{"compound": "β-Si3N4(0001) surface terminated with 6.0 NH2 and 6.0 NH per nm²", "system": "band of the symmetric N-H stretch of weakly hydrogen-bonded NH2 bonded to Hf and Si (one mode per cell) at the reacting site after the step N-H* + Hf(OMe)4 → N-Hf(OMe)3* + MeOH, simulation cell of 1.5 nm²", "method": "PBEsol", "remark": "not checked against measurements; the product may have lower forms; rough, from few k-points", "sum of the two in-plane components of the infrared intensity per cell [km/mol]": 200}
{"compound": "germanium (100)-(2×1) surface with one OH group and one hydrogen atom per dimer and the groups lined up on one side of the row", "system": "band of the antisymmetric C-H stretch of CH3 bonded to N (the highest in wavenumber of 3 such; one mode per cell) at the reacting site after the step O-H* + Hf(NEtMe)4 → O-Hf(NEtMe)3* + HNEtMe, simulation cell of 1.3 nm²", "method": "PBEsol", "remark": "not checked against measurements; the product may have lower forms; rough, from few k-points", "sum of the two in-plane components of the infrared intensity per cell [km/mol]": 17}
{"compound": "Si(100)-(2×1), with one NH2 and one H on each dimer, and every NH2 on the same side of the row", "system": "band of the Si-N stretch of NH bonded to Mo and Si (mixed with the Mo-N stretch of NH bonded to Mo and Si; motion of the slab's own bonds; one mode per cell) at the reacting site after the step N-H* + MoO2Cl2 → N-MoO2Cl* + HCl, 1.2 nm² cell", "method": "rev-vdW-DF2", "remark": "not checked against measurements; the product may have lower forms", "IR intensity per cell with the field normal to the surface [km/mol]": 0.3}
{"compound": "a-SiO2 terminated by OH at an areal density of 4.1 nm⁻²", "system": "band of the Si-O stretch of O bonded to Hf and Si (mixed with the motion of the slab's own bonds; one mode per cell) at the reacting site before the step O-H* + O-HfCl3* → (O)2HfCl2* + HCl (earlier: HfCl4 binds at O-H and loses Cl as HCl), simulation cell of 1.5 nm²", "method": "rev-vdW-DF2", "remark": "not checked against measurements; one small patch, and a learned potential made the glass", "IR intensity per cell with the field normal to the surface [km/mol]": 320}
{"compound": "NH2/H-terminated AlN(10-10) (one NH2 on each surface Al, one H on each surface N)", "system": "band of the bend of NH bonded to Al and Hf (mixed with the rock of NH2 bonded to Al; the lower in wavenumber of 2 such; one mode per cell) at the reacting site after the step N-H* + Hf(NMe2)4 → N-Hf(NMe2)3* + HNMe2, simulation cell of 0.9 nm²", "method": "rev-vdW-DF2", "remark": "not checked against measurements; the product may have lower forms", "IR intensity per cell with the field normal to the surface [km/mol]": 1.4}
{"compound": "hydroxyl-covered (0001) face of alpha-Al2O3 with 15.3 bridged OH groups/nm²", "system": "band of the bend of OH bonded to two Al and Hf (the higher in wavenumber of 2 such; 2 modes per cell) at the reacting site before the step O-H* + O-HfCl3* → (O)2HfCl2* + HCl (earlier: HfCl4 binds at O-H and loses Cl as HCl), simulation cell of 1.4 nm²", "method": "PBEsol", "remark": "not checked against measurements; rough, from few k-points", "sum of the two in-plane components of the infrared intensity per cell [km/mol]": 240}
{"compound": "hydroxylated monoclinic HfO2(-111) with terminal and bridging OH densities of 2.3 and 2.3 nm⁻² respectively", "system": "band of the Hf-O stretch of OH bonded to Hf (one mode per cell) at the reacting site before the step O-H* + WF6 → O-WF5* + HF, simulation cell of 1.3 nm²", "method": "rev-vdW-DF2", "remark": "not checked against measurements; less sure, as it couples to atoms that were held", "IR intensity per cell with the field normal to the surface [km/mol]": 25}
{"compound": "ZrO2(-111) (monoclinic, hydroxylated, 4.5 bridging OH/nm²)", "system": "band of the skeletal bend at Zr bonded to seven O (mixed with the skeletal bend at Mo bonded to Cl and four O; 3 modes per cell) at the reacting site after the step O-H* + MoO2Cl2 → O-MoO2Cl* + HCl, simulation cell of 1.3 nm²", "method": "rev-vdW-DF2", "remark": "not checked against measurements; the product may have lower forms; less sure, as it couples to atoms that were held", "IR intensity per cell with the field normal to the surface [km/mol]": 19}
{"compound": "clean AlAs(110)", "system": "band of the bend of AsH bonded to Al and C (mixed with the skeletal bend at C bonded to As and three C; the lower in wavenumber of 2 such; one mode per cell) at the reacting site after the step AsH2C(CH3)3(g) → AsHC(CH3)3* + H* (at two bonded surface atoms (bare Al and bare As)), simulation cell of 1.4 nm²", "method": "PBEsol", "remark": "not checked against measurements; the product may have lower forms; rough, from few k-points", "sum of the two in-plane components of the infrared intensity per cell [km/mol]": 65}